Computed values

adsorbed XeF$_{2}$ on the distorted bare c-TaN(100) surface, coverage 0.65 per nm², reacted: split into Xe (on Ta) and 2 × F (on Ta), 2 Xe-F bonds opened by r²SCAN+rVV10 (remark: the thin slab distorts; the surface is metastable, as it has a lower form) -> minimum Xe-Ta distance between adsorbate Xe and surface Ta 3.17 angstrom, minimum F-Ta distance between adsorbate F and surface Ta 1.92 angstrom